r2SCAN+rVV10 predicts that Ce-alloyed polar Pca2₁ Hf0.5Zr0.5O2 with Ce on 6.25% of cation sites ((111) film, +2% epitaxial strain, one Hf15Zr15Ce2O64 SQS supercell) has an average effective coordination number of O of 3.3 and an average bond length lav of O of 2.156 angstrom.

ωB97M-V//ωB97X-D3(BJ) predicts that the gas-phase dissociative electron attachment e⁻ + WCp(CO)(NO) → WCp(CO)⁻ + NO (remark: not checked against measurements; far from the other functionals; a ground state's spin is unsure; spin-contaminated) has a thermodynamic threshold (T = 0 K) of 2.60 eV.

r²SCAN gives an Ta atom inserted into amorphous TiSi (atom relaxed after insertion at the largest voids, unweighted mean over sites) (remark: a learned potential made the glass) an electrons lost by Ta at its resting site (Bader analysis) of 0.54 e, a Bader volume of Ta at its equilibrium site of 17.0 Å³, a magnetic moment of Ta at its equilibrium site of 0.0 μ_B and a shortest Ta–X distance (X = any atom), relaxed geometry of 2.51 angstrom.

RPBE on rescaled PBEsol geometries gives a free-standing (110) nanofilm (thickness 0.4 nm) of cobalt aluminide (CoAl) (Pm-3m) (2 ML thick) (remark: functionals differ widely on its moments) an electronic density of states at the Fermi energy, N(EF) of 1.22 states/(eV atom).

r2SCAN+rVV10//rev-vdW-DF2 gives the reaction Ru(cymene)* + O* → Ru* + cyclo[C(CH(CH3)2)CHCHC(CH3)(O)CHCH]* on Ru(10-11) (cymene: p-cymene) (remark: the same calculation in rev-vdW-DF2 missed its lab check; the saddle is only one stage's, and another may be higher; DFT didn't follow the whole path) an activation barrier from reactants adsorbed at infinite separation of 2.54 eV.

r²SCAN predicts that an O atom (bonded to 2 In and 1 Zn at 1.84 to 2.14 Å) in amorphous InGaZnO4 of low density (5.53 g/cm³) (defect-free, quenched sample 3) (remark: such values missed their lab check; a learned potential made the glass) has a ¹⁷O quadrupole coupling C_Q (eQV_zz/h) of 4.97 MHz and an EFG asymmetry parameter η of 0.31.

HSE06 gives the point defect C_O in m-hafnium oxide (O site type: 4 × Hf at mean 2.20 Å, spin polarization 1 μB at q = -1 and 0 μB at q = -2) (remark: one charge is never the lowest (negative U); such values missed their lab check) a relaxation energy in charge state -1, from the equilibrium geometry of charge state -2 of 0.96 eV, a S (q = -1, from the q = -2 geometry) of 26, an effective vibrational quantum ħΩ at charge -1 along the generalized coordinate Q between charge states -1 and -2 of 30 meV, a relaxation energy in charge state -2, from the equilibrium geometry of charge state -1 of 0.98 eV, a S (q = -2, from the q = -1 geometry) of 25 and an effective vibrational quantum ħΩ at charge -2 along the generalized coordinate Q between charge states -1 and -2 of 32 meV.

r2SCAN ΔSCF on HSE06 geometries gives a Si atom (bonded to 3 O at 1.66 to 1.76 Å and 2 C at 2.02 to 2.12 Å; bonded to the added C; 1.2 Å into the amorphous SiO2 from the interface at the C face (000-1) of 4H-SiC) at interstitial C (charge 0; 0.4 Å into the amorphous SiO2 from the interface at the C face (000-1) of 4H-SiC) in a stack of polar-face SiO2/4H-SiC interface model 3 (remark: atoms' shifts narrowly missed their lab check; one small model of the interface; a lower structure may be missing; the frozen core made Si's shifts 12% too large in test molecules; includes this model's interface dipole; not converged with the cell's size) a Si 2p CLS vs. the mean BE inside defect-free 4H-SiC of 1.73 eV.

HSE06 (relaxed in HSE06) predicts that N on O's site in amorphous Ga-Zn oxide (Ga:Zn = 2:1) (at an O site originally bonded to Ga at 1.87 Å, Ga at 1.90 Å, Ga at 1.94 Å) (remark: a learned potential made the glass; not checked against measurements, and a related check on crystals missed; the RPA puts such levels lower in energy; one site in one model) has a (+/−) charge transition level below the CBM of 1.80 eV.

LAK on r2SCAN geometries predicts that a Ga atom (bonded to 5 O; 3.30 Å from the defect) at an O vacancy holding two H (charge 0; as two H on metals; the missing O was bonded to 2 Ga and 2 Zn; nearest metals Zn at 1.8 Å, Ga at 2.0 Å, Ga at 2.1 Å, Zn at 2.3 Å and Ga at 3.3 Å) in amorphous gallium zinc oxide with an atomic Ga:Zn ratio of 5:1 (remark: such values missed their lab check; a learned potential made the glass) has a ⁷¹Ga quadrupole coupling constant (C_Q) of 14.1 MHz.

ωB97M(2)//PBE0-D3(BJ) predicts that the gas-phase reaction [BeI2]2 → 2 BeI2 (remark: not checked against measurements) has a dissociation enthalpy (T = 298 K) of 89.5 kJ/mol.

DD-PBE0 on HSE06 geometries predicts that interstitial H in HfZrO4 (Pc) (polar orthorhombic phase, Hf and Zr in alternate (001) planes, charge 0, spin 1/2, about C1 symmetry) (remark: this charge is never the stable one) has a total spin population on the H atoms of 0.21 electrons, a total spin population on the Hf atoms of 0.09 electrons, a total spin population on the O atoms of 0.27 electrons and a total spin population on the Zr atoms of 0.43 electrons.

transition-state theory on r2SCAN+rVV10 gives the reaction O-Hf(NEtMe)3* + H2O → O-Hf(NEtMe)2(OH)* + HNEtMe (co-reactant's ligand exchange; following O-H* + Hf(NEtMe)4 → O-Hf(NEtMe)3* + HNEtMe; the grafted Hf is bonded to two O of the surface) on monoclinic ZrO2(-111) ALD starting surface with 4.5 bridging hydroxyls (OH) per nm² (surface supercell of 1.33 nm²) (remark: this method missed its lab check on barriers; a higher saddle may lie on the way; the barrier may be largely the molecule's release from another site) a lg(r/s⁻¹) per free surface site, gas → TS, 1 Torr, 300 °C of 3.3, a lg(r/s⁻¹) per free surface site, gas → TS, 1 Torr, 400 °C of 3.1, a log10(k/s⁻¹) from the adsorbed state at 100 °C of -1.1, a log10(k/s⁻¹) from the adsorbed state at 200 °C of 1.8, a log10(k/s⁻¹) from the adsorbed state at 300 °C of 3.7 and a log10(k/s⁻¹) from the adsorbed state at 400 °C of 5.1.

RPBE ΔSCF on r2SCAN+rVV10 geometries predicts that a C atom (bonded to 3 H and N; one of 6 alike) of intact adsorbed ZrCp(NMe2)3 on clean Mo(110) surface (surface coverage 0.89 nm⁻²) (remark: its lab check passed, but had no case like this) has a C 1s binding energy (referenced to the Fermi level, calibrated to one measured line) of 285.58 eV.

r2SCAN+rVV10 predicts that ferroelectric orthorhombic (Pca2_1) Hf0.75Zr0.25O2 with 1.56% uncompensated oxygen vacancies (per O site) (stress-free, Hf24Zr8O63 SQS supercell, one configuration) has an average Born effective charge of Hf of 5.26 e, an average Born effective charge of Zr of 5.05 e and an average Born effective charge of O of -2.64 e.

ωB97M-V/SMD//B3LYP-D4 with 12 explicit outer waters and a learned potential's vibrations gives the aqueous conversion of [CdF(H2O)5]⁺ (octahedral, singlet) to [CdF(H2O)6]⁺ (pentagonal bipyramidal, singlet) (H₂O(l) used to balance the equation) (remark: not checked against measurements; unsure by about 10 kJ/mol) a standard Gibbs energy difference (products − reactants) at 25 °C of 22.0 kJ/mol.

r2SCAN on HSE06 geometries gives the point defect Mn_Ga in β-gallium oxide (C2/m) (charge +1, spin 3/2, on the Ga site with 6 O at a mean 2.00 Å, about Cs symmetry, nucleus: O with 3 Ga at 1.89 to 2.13 Å and 1 Mn at 1.92 Å, 1.92 Å from the atom with the most spin) (remark: in a test radical the isotropic part was over 25% off the all-electron value) a ¹⁷O isotropic hyperfine coupling constant of -0.17 MHz and a ¹⁷O dipolar hyperfine coupling T (A∥ = a_iso + 2T) of 2.31 MHz.

PBE0-D3(BJ)/SMD//B3LYP-D4 gives the aqueous cleavage of the B-N bond of B(NH2)(OH)-NHB(NH2)2 (a cluster model of boron nitride) by OH⁻ (3 additional explicit water molecules, 1 M etchant, associative mechanism) (remark: this method missed its lab check) a Δ‡G at 25 °C (greatest increase from the reactants or any preceding local minimum) of 85.0 kJ/mol and a log10 k (Eyring, per bond, k in s⁻¹, 25 °C, 1 M etchant) of -2.1.

r²SCAN predicts that an O vacancy near the SiO2/strained-Si0.75Ge0.25(110) interface, strain set by Si (interface 2, depth 0.6 Å into a-SiO2, 2 silicon neighbors) (remark: one site in one model; one charge is only metastable; the same calculation in HSE06 missed its lab check) has an Et − Ev (+1/0), Si0.75Ge0.25 of -2.95 eV.

LDA gives a (110) superlattice of rock-salt MgO and CaO (1 and 1 cation planes in turn, stress-free, space group P4/mmm, pseudocubic axes a ≤ b) (remark: the same calculation in PBEsol on the r2SCAN+rVV10 structure missed its lab check) an a-axis high-frequency permittivity ε∞ of 3.68, a bb component of the electronic dielectric tensor of 3.68 and an ε∞ (E ∥ c) of 3.64.

r2SCAN on r2SCAN+rVV10 geometries predicts that an Al atom (in C2H6Al; bonded to 2 C, and to 2 O of the surface) of the adsorbed product of the step O-SiMe3* + AlMe3 → O-AlMe2* + SiMe4 (earlier: SiMe3(NMe2) binds at O-H and loses NMe2 as HNMe2) on α-cristobalite SiO2(101) with 4.9 single silanols per nm² (coverage 0.61 per nm²) (remark: the product may have lower forms) has a net Bader charge of the aluminum atom in the ground state of 2.37 e, a q_Bader(Al) with the core hole (hole charge included) of 2.59 e and a number of electrons gained by the adsorbate on core-hole formation from Bader analysis, which overestimates the charge transfer of 0.23.

r2SCAN+rVV10 predicts that a neutral Pb atom on Si's site in H-covered Si(001)-2×1 (2.36 nm² cell) has a mean length of the Pb atom's bonds to the host (in the sixth atomic layer) of 2.57 Å and a mean length of the Pb atom's bonds to the host (in the ninth atomic layer) of 2.57 Å.

HSE06 + a hydrogenic model with r2SCAN's band mass gives Sb on Si's site in zinc-blende GeSi (F-43m) (remark: this method missed its lab check) a (+/0) charge transition level above the VBM of 1.07 eV and a (+/0) charge transition level below the CBM of 0.02 eV.

r2SCAN + one-dimensional multiphonon theory with HSE06 coupling gives the point defect Ir_i in alpha-alumina (net magnetization 0 μB (q = -1), 1 μB (q = -2)) (remark: the same atoms are lower as another defect; one vibration describes it poorly; such values missed their lab check badly, and real capture can be far faster) a direct multiphonon-emission cross section for conduction-band electron capture at 300 K, q = -1 of 7.9e-24 cm².

r2SCAN on r2SCAN+rVV10 geometries gives a surface Rh atom (bonded to H and 9 Rh, and to C of the adsorbate; level with the adsorbate-free surface's top heavy atom) beside intact adsorbed Ta(NMe2)5 on clean Rh(111) surface (surface coverage 1.01 nm⁻²) (remark: at best metastable, as a reacted form is lower) a net Bader charge of the rhodium atom in the ground state of 0.00 e and a q_Bader(Rh) with the core hole (hole charge included) of -0.11 e.

r2SCAN+rVV10 gives a Cl atom (bonded to 3 Ir of the surface) of adsorbed atomic Cl on clean Ir(111) surface (surface coverage 0.98 nm⁻²) a closest Cl–Ir contact distance to the surface of 2.47 angstrom, a length of the longest bond from chlorine to surface iridium of 2.48 angstrom and a height above the topmost non-hydrogen atom of the adsorbate-free surface of 1.9 angstrom.

HSE06 gives isolated N adatom on an unsupported 1T-HfS2 monolayer (remark: a further charge may be stable) an equilibrium charge state at midgap of 0.00 e, an upper limit of the stable charge-state range of 1 e and a minimum stable charge state of -1 e.

DD-RSH-CAM gives the point defect N_i in cubic dysprosium oxide (remark: a lower state may be missing; a further charge may be stable; this method missed its lab check) a max. stable charge state q of 3 e.

ωB97X-D3(BJ) gives the transition state of the gas-phase protolysis Co(acac)2 + HCOOH → Co(HCOO)(acac) + Hacac (quartet path; Hacac: acetylacetone (enol), acac: acetylacetonate) a breaking Co–O bond length of 2.01 angstrom, a Co-O Mayer bond order (breaking bond) of 0.35, a breaking H–O bond length of 1.63 angstrom, a H-O Mayer bond order (breaking bond) of 0.12, an incipient Co–O bond distance of 1.95 angstrom and a Mayer bond order of the forming Co-O bond of 0.64.

ωB97M-V//PBE0-D3(BJ) predicts that the gas-phase reaction RuF5 → RuF4 + F (remark: not checked against measurements) has a ΔrH(298 K) of 243.8 kJ/mol.

scalar-relativistic r2SCAN gives the Na + Zn system (two neutral atoms in free space) (lowest potential curve found, separated-atom asymptote set to zero) (remark: not checked against measurements) a pair interaction energy at an interatomic distance of 1 Å of 53.71 eV, a pair interaction energy at an interatomic distance of 1.1 Å of 34.04 eV, a pair interaction energy at an interatomic distance of 1.2 Å of 22.35 eV, a pair interaction energy at an interatomic distance of 1.3 Å of 15.23 eV, a pair interaction energy at an interatomic distance of 1.4 Å of 10.73 eV and a pair interaction energy at an interatomic distance of 1.5 Å of 7.775 eV.

HSE06 predicts that an H-occupied O vacancy in amorphous In-Zn oxide with In:Zn = 5:1 (averaged over 5 sites, each with 3 In neighbours) (remark: a learned potential made the glass; not checked against measurements; in r2SCAN it would probably ionise first at some sites) has an easiest single-hop barrier for conversion of metal-bound hydrogen to hydroxyl, charge state +1 of 0.96 eV.